First-principles data

crystal; case; functional; remark; initial-state O 1s core-level shift (CLS) from the mean O binding energy in the defect-free film [eV]; O 1s BE shift (initial state only, same atom, defective minus pristine) [eV]
amorphous multicomponent oxide with In, Ga and Zn cations in a mole ratio of 1:3:2; "O atom (bonded to 1 In, 2 Ga and 1 Zn; 3.82 Å from the defect) at interstitial H (charge +1; as a hydroxyl; nearest metals Ga at 2.4 Å, Zn at 2.6 Å, In at 2.6 Å, Ga at 2.7 Å and Zn at 2.9 Å)"; r²SCAN; "not checked against measurements; a learned potential made the glass; without the cell's charged background, about 0.2 eV higher per unit of positive charge; with the core hole its sign may differ"; 0.33; 0.07